At the r2SCAN level, MgAg5Zn4 in P4/mmm shows a CIE L* of 83, an a* value of 6, a CIELAB b* (+ yellow, − blue) of 2 and a CIELAB chroma of 6.

At the r2SCAN level, Rh$_2$SnP in #14 shows a CIE L* of 78, an a* value of -2, a CIELAB b* (+ yellow, − blue) of 4 and a CIELAB chroma of 4.

According to r2SCAN, YAgZn$_2$ in #63 has a CIE L* of 78, an a* value of 1, a CIELAB b* (+ yellow, − blue) of 4 and a CIELAB chroma of 4.

At the r2SCAN level, TaNb$_{14}$Ga in #123 shows a CIE L* of 81, an a* value of 5, a CIELAB b* (+ yellow, − blue) of 6 and a CIELAB chroma of 8.

At the r2SCAN level, CaAg7Zn5 in Imm2 shows a CIE L* of 92, an a* value of 0.00, a CIELAB b* (+ yellow, − blue) of 3 and a CIELAB chroma of 3.

According to r2SCAN, La2Ni4AuP3 in P-4m2 has a CIE L* of 74, an a* value of -1, a CIELAB b* (+ yellow, − blue) of 1 and a CIELAB chroma of 1.

At the r2SCAN level, V$_3$Cr$_2$Ru in #123 shows a CIE L* of 82, an a* value of 0.00, a CIELAB b* (+ yellow, − blue) of 0.00 and a CIELAB chroma of 0.00.

At the r2SCAN level, Ir$_2$HfAl in #123 shows a CIE L* of 72, an a* value of 5, a CIELAB b* (+ yellow, − blue) of 2 and a CIELAB chroma of 5.

According to r2SCAN, ordered YNbGe$_{0.5}$Si$_{0.5}$ in #99 has a CIE L* of 75, an a* value of 0.00, a CIELAB b* (+ yellow, − blue) of -5 and a CIELAB chroma of 5.

At the r2SCAN level, Pd$_3$Au$_4$Zn$_2$ in #71 shows a CIE L* of 81, an a* value of 1, a CIELAB b* (+ yellow, − blue) of 6 and a CIELAB chroma of 6.

At the r2SCAN+rVV10 level, Sr2LaIn2Sb4 in C2/m shows a CIE L* of 71, an a* value of 1, a CIELAB b* (+ yellow, − blue) of -5 and a CIELAB chroma of 5.

According to r2SCAN, ZrV2Mn3 in P4/mmm has a CIE L* of 76, an a* value of 1, a CIELAB b* (+ yellow, − blue) of 0.00 and a CIELAB chroma of 1.

At the r2SCAN level, Sc4MgCu2Au in R-3m shows a CIE L* of 74, an a* value of 0.00, a CIELAB b* (+ yellow, − blue) of 6 and a CIELAB chroma of 6.

According to r2SCAN, Sr$_2$Ag$_3$InGa$_4$ in #115 has a CIE L* of 82, an a* value of -1, a CIELAB b* (+ yellow, − blue) of 11 and a CIELAB chroma of 11.

According to r2SCAN, β-Mn-type Pd$_3$Ag$_2$S has a CIE L* of 71, an a* value of -1, a CIELAB b* (+ yellow, − blue) of 1 and a CIELAB chroma of 1.

At the r2SCAN level, MgPdIn4 in I4/mcm shows a CIE L* of 88, an a* value of -1, a CIELAB b* (+ yellow, − blue) of 0.00 and a CIELAB chroma of 1.

At the r2SCAN level, LaMg4Zn in P-62m shows a CIE L* of 86, an a* value of -2, a CIELAB b* (+ yellow, − blue) of 4 and a CIELAB chroma of 4.

According to r2SCAN, Y$_5$Rh$_2$Sb in #140 has a CIE L* of 74, an a* value of 1, a CIELAB b* (+ yellow, − blue) of 3 and a CIELAB chroma of 4.

According to r2SCAN, EuSn in #63 has a CIE L* of 70, an a* value of -1, a CIELAB b* (+ yellow, − blue) of -4 and a CIELAB chroma of 4.

At the r2SCAN level, AgAu$_3$Zn$_4$ in #166 shows a CIE L* of 84, an a* value of 4, a CIELAB b* (+ yellow, − blue) of 2 and a CIELAB chroma of 4.

At the r2SCAN+U+rVV10 level, Rb$_2$MnI$_6$ in #225 shows a CIE L* of 33, an a* value of -4, a CIELAB b* (+ yellow, − blue) of -10 and a CIELAB chroma of 11.

According to r2SCAN, Rh$_2$CrSn in #123 has a CIE L* of 78, an a* value of -1, a CIELAB b* (+ yellow, − blue) of 4 and a CIELAB chroma of 5.

According to r2SCAN, Mg$_2$PdIn in #194 has a CIE L* of 81, an a* value of 0.00, a CIELAB b* (+ yellow, − blue) of 1 and a CIELAB chroma of 1.

At the r2SCAN+rVV10 level, NbSeS in #164 shows a CIE L* of 64, an a* value of 1, a CIELAB b* (+ yellow, − blue) of -7 and a CIELAB chroma of 7.

According to r2SCAN+U, rutile-type CrO$_2$ has a CIE L* of 42, an a* value of -1, a CIELAB b* (+ yellow, − blue) of -8 and a CIELAB chroma of 8.

At the r2SCAN level, W2Rh4Pt3 in C2/m shows a CIE L* of 85, an a* value of 1, a CIELAB b* (+ yellow, − blue) of 1 and a CIELAB chroma of 1.

At the r2SCAN+rVV10 level, CaY$_4$Te$_5$ in #87 shows a CIE L* of 44, an a* value of 25, a CIELAB b* (+ yellow, − blue) of 1 and a CIELAB chroma of 25.

At the r2SCAN level, CaTaIr$_2$ in #123 shows a CIE L* of 75, an a* value of -2, a CIELAB b* (+ yellow, − blue) of -2 and a CIELAB chroma of 2.

At the r2SCAN level, Ca2YPt4Ge3 in P-4m2 shows a CIE L* of 73, an a* value of -4, a CIELAB b* (+ yellow, − blue) of 5 and a CIELAB chroma of 6.

According to r2SCAN, YbNi$_2$Zn$_3$ in #191 has a CIE L* of 77, an a* value of 3, a CIELAB b* (+ yellow, − blue) of -3 and a CIELAB chroma of 5.

According to r2SCAN, PrCuAl$_3$ in #107 has a CIE L* of 80, an a* value of 0.00, a CIELAB b* (+ yellow, − blue) of 0.00 and a CIELAB chroma of 0.00.

At the r2SCAN level, Zr$_2$Pd$_3$Cu in #99 shows a CIE L* of 71, an a* value of -4, a CIELAB b* (+ yellow, − blue) of -1 and a CIELAB chroma of 4.